Computed values

We ran CAM-B3LYP on MnBeZn2O4 (I-42m) (-0.8% uniaxial strain along [110]) (remark: without LO-TO splitting) and found that its highest zone-center phonon frequency is 662 cm-1.
We ran SevenNet-0+D3(BJ) (machine-learned potential) on Ba2AsTaO6 (Fm-3m) (remark: without LO-TO splitting) and found that its highest zone-center phonon frequency is 735 cm-1.
We ran PET-OMat-S (machine-learned potential) on trigonal Al2In4PSb5 (P3m1) (cell parameters taken from Ga4Al2PSb5) (remark: without LO-TO splitting) and found that its highest zone-center phonon frequency is 346 cm-1.
We ran PBEsol+D3 on rhombohedral potassium lanthanum sulfide (R-3m) (uniaxial strain ∥ [1-100]: -1.5%) (remark: without LO-TO splitting) and found that its highest zone-center phonon frequency is 245 cm-1.
When orthorhombic CNV2 (Amm2) is calculated with PET-OMat-S (machine-learned potential) (remark: without LO-TO splitting), the highest zone-center phonon frequency is 727 cm-1.
We ran GGA-PBEsol on In2Al2NP3 (Amm2) (-3% biaxial strain in the (001) plane) (remark: without LO-TO splitting) and found that its highest zone-center phonon frequency is 592 cm-1.
We ran r2SCAN meta-GGA on BaTiV2O8 (P-3m1) (remark: without LO-TO splitting) and found that its highest zone-center phonon frequency is 989 cm-1.
When orthorhombic AsCa2Sb2 (Immm) is calculated with r2SCAN meta-GGA (remark: without LO-TO splitting), the highest zone-center phonon frequency is 216 cm-1.